DFT results

At the DFT-PBEsol level, uranium technetium carbide (UTc<sub>3</sub>C) [Pm-3m, #221] shows a V/N of 14.0 A^3/atom.